Compound	System	Functional	Result
4H-SiC	P_Si–Ti_Si, 4H structure, complex on a Si k-site and a second Si k-site, net charge 0, spin state S = 1/2, approximate point group C1	hybrid DFT (HSE06)	summed spin population Σρ(C) 0.08 electrons; summed spin population Σρ(P) 0.01 electrons; summed spin population Σρ(Si) 0.10 electrons; summed spin population Σρ(Ti) 0.81 electrons
diamond (C)	Si_C–Vac_C, q = -1, S = 1/2, ~C_2h	hybrid DFT (HSE06)	summed spin population Σρ(C) 0.98 electrons; summed spin population Σρ(Si) 0.02 electrons